Task: estimate the DFT (r2SCAN) result for Fe<sub>2</sub>Zn (C2/m, #12).
Answer: density ρ 7.90 g/cm^3, cohesive energy per atom 3.60 eV/atom and density of states at the Fermi level 0.486 per eV per atom